Computed values

ordered FeSn₀.₅Ge₀.₅ (No. 225) (using the Fe₂AlGe cell parameters) was studied in DFT-PBEsol, where its lowest q = 0 optical phonon frequency ν_opt (minus sign if imaginary) equals 242.3 cm^-1.
In₃Bi₂ (No. 164) was studied in hybrid DFT (HSE06), where its lowest q = 0 optical phonon frequency ν_opt (minus sign if imaginary) equals 37.77 cm^-1.